In₂Ga₂B₄AsP₇ (P1), P1-type order, 17% pairs of dissimilar atoms; r2SCAN (remark: doubtful: a label or description may not fit the structure that was computed); energy relative to the P1 order with 32% unlike pairs 5.738 meV/atom